Computed values

Ge3Si (space group R3m) was studied in PBE, where its volume per atom equals 22.9 Å³/atom.

LiMoC2 (space group R-3m) was studied in PBEsol, where its density of states within about 0.4 eV of the Fermi energy equals 0.370 states/eV per atom.

A (11-20)-oriented surface of CuPt-ordered InGaAs2 (space group R3m) (film thickness 6.3 Å) was studied in PBEsol+D3, where its E_vac − E_VBM equals 5.03 eV.

Within PBEsol, TiNbSi2 (space group Immm) (at a (001) biaxial strain of +0.5%, indices referred to the ordered structure's axes) is found to have a density of states within about 0.4 eV of the Fermi energy of 0.518 states/eV per atom.

Within PBEsol, a (010)-oriented slab of Ta2O5 (ditantalum pentoxide) (thickness of about 13 Å, with substitution of the outermost O by S) is found to have an E_vac − EF of 4.23 eV.

A substitutional Cu impurity at the Ni site (next to 7 Fe and 5 Ni) in NiFe (space group Fmmm) (x_Cu = 25%) was studied in PBEsol, where its density of states within about 0.4 eV of the Fermi energy equals 0.870 states/eV per atom, its spin polarization near EF equals -35.69 %, its net spin magnetisation per cell equals 11.88 μ_B and its largest on-site spin moment equals 2.586 μ_B.

Within AM05, the (110) surface of chalcopyrite MgSiN2 (space group I-42d) (4.9 Å film) is found to have an E_vac − E_VBM of 4.96 eV.

The neutral S vacancy (site 2 of 2) in GeSSe (space group P3m1) (supercell size: 24 atoms, reference: pure elements) was studied in LDA (remark: doubtful: it includes the strain energy of another functional's geometry), where its formation enthalpy equals 1.05 eV.

MgCdPbO4 (space group Imma) was studied in LDA, where its ΔE_mix vs. Fd-3m Cd2PbO4 and Fd-3m Mg2PbO4 equals 31.77 meV per atom.

PdIrCo6 (space group Pmm2) was studied in PBEsol, where its magnetization M equals 1.30 Bohr magnetons per atom.

Ta2Nb2C3 (space group R3m) was studied in PBEsol, where its density of states within about 0.4 eV of the Fermi energy equals 0.360 states/eV per atom.

A substitutional Si impurity at the Ga site in In3GaSe3S (space group P3m1) (1/4 substitution) was studied in PBE+D3(BJ), where its a equals 3.935 angstrom, its c lattice constant equals 16.15 angstrom, its mean dopant–neighbour distance over the 4 closest atoms equals 2.452 angstrom and its relative change in volume per atom equals 0.027 %.